According to r²SCAN+rVV10 with HSE06 band edges, the cubic CuBr(100)/tetragonal InGaP$_2$(001) [zincblende (100)] heterojunction, fit 4 (remark: not checked against measurements) has a VBM of CuBr relative to InGaP$_2$ of 0.26 eV and a CBM of CuBr relative to InGaP$_2$ of 0.67 eV. At the r²SCAN+rVV10 with HSE06 band edges level, the monoclinic ZnWO$_4$(110)/monoclinic As$_2$Se$_3$(010) heterojunction shows a VBM of ZnWO$_4$ relative to As$_2$Se$_3$ of -3.85 eV and a CBM of ZnWO$_4$ relative to As$_2$Se$_3$ of -1.47 eV. According to r²SCAN, a Pt$_3$W gate on Al$_2$O$_3$ (remark: a learned potential made the glass) has a work function of the separated electrode of 5.069 eV and an unrelaxed work of adhesion of 1.293 J/m^2. At the r²SCAN+rVV10 level, P63/mmc Ti3SiC2(0001) on P-4m2 AlInP2(112) [zincblende (110)] (remark: this method failed a lab check: work of separation) shows a work of interfacial separation of 3.03 J/m^2. At the r²SCAN+rVV10 with HSE06 band edges level, the InSe(0001) (P6$_3$/mmc)/orthorhombic RuAs$_2$(010) heterojunction shows a VBM of InSe relative to RuAs$_2$ of 0.15 eV and a CBM of InSe relative to RuAs$_2$ of 0.27 eV. According to r²SCAN+rVV10, monolayer SnO on Ta2Se has a rigid work of separation of 0.263 J/m^2, a sheet-to-surface distance of 3.56 Å, a work function Φ of the contact of 3.724 eV and a vacuum level (VL) shift due to the added sheet of 0.067 eV. According to HSE06 + spin-orbit coupling, the GaN–AlGaN (Al fraction 0.1875) heterointerface, pseudomorphic on In$_{0.0625}$Al$_{0.9375}$N(0001) (remark: this method failed a lab check: barrier for holes) has a VBM of GaN relative to Al$_{0.1875}$Ga$_{0.8125}$N of 0.150 eV. According to r²SCAN, YTe on H-terminated diamond(110) has an interfacial energy σ of -0.81 J/m^2. According to r²SCAN with HSE06 band edges, the VB–AlGaAs$_2$(001) interface (remark: this method failed its lab check) has a Φ$_{Bn}$ of 0.94 eV and a Φ$_{Bp}$ of 0.80 eV. At the r²SCAN with HSE06 band edges level, the Zr$_3$In–ZnTe(110) interface (remark: this method failed its lab check) shows a Φ$_{Bn}$ of 1.11 eV and a Φ$_{Bp}$ of 0.85 eV. At the HSE06 + spin-orbit coupling level, the In$_{0.1875}$Ga$_{0.8125}$As$_{0.6875}$P$_{0.3125}$–GaAsP (P fraction 0.125) heterointerface, pseudomorphic on GaAs(001) shows a CBM of GaAs$_{0.875}$P$_{0.125}$ relative to In$_{0.1875}$Ga$_{0.8125}$As$_{0.6875}$P$_{0.3125}$ of 0.081 eV, a VBM of In$_{0.1875}$Ga$_{0.8125}$As$_{0.6875}$P$_{0.3125}$ relative to GaAs$_{0.875}$P$_{0.125}$ of -0.066 eV, a calculated band gap E$_g$ of In$_{0.1875}$Ga$_{0.8125}$As$_{0.6875}$P$_{0.3125}$ of 1.386 eV and a calculated band gap E$_g$ of GaAs$_{0.875}$P$_{0.125}$ of 1.401 eV. According to HSE06 + spin-orbit coupling, the InAsP (P fraction 0.1875)–InAs heterointerface, pseudomorphic on GaSb(110) has a CBM of InAs relative to InAs$_{0.8125}$P$_{0.1875}$ of -0.053 eV, a VBM of InAs$_{0.8125}$P$_{0.1875}$ relative to InAs of -0.054 eV, a calculated band gap E$_g$ of InAs$_{0.8125}$P$_{0.1875}$ of 0.360 eV and a calculated band gap E$_g$ of InAs of 0.253 eV. At the HSE06 level, type-A CoSi$_2$ contact on Si(111), CoSi$_2$(111)∥Si(111), with B dopant atoms on interfacial Si sites (1.95×10¹⁴/cm²) (remark: another sort of site lies lower; a nearly equal site gives another shift; the Fermi level reaches a band edge; a lone dopant may differ; an idealized interface; the same calculation in r2SCAN failed its lab check) shows an n-type SBH modulation by the interfacial dopant, relative to the undoped contact of 0.82 eV. At the r²SCAN level, the Be$_{0.7}$Hf$_{0.3}$O$_{1.3}$/InGaAs$_2$ heterojunction (remark: a learned potential made the glass; this method failed its lab check) shows a dielectric film density of 5.580 g/cm³ and an electronic contribution to the insulator's dielectric constant of 3.294. According to r²SCAN+rVV10, R-3m Sb(0001) on R-3c LaCuO3(01-12) has a work of interfacial separation of 2.02 J/m^2, a shortest distance across the interface of 1.96 Å and a Φ(Sb) − Φ(LaCuO$_3$) of -2.01 eV. At the r²SCAN+rVV10 with HSE06 band edges level, Pa-3 PdAs2(111) on P21/c CaTiSiO5(100) (remark: this method failed a lab check: a barrier's change between two metals on one substrate) shows a Φ$_{Bn}$ of 0.71 eV and a Φ$_{Bp}$ of 4.03 eV.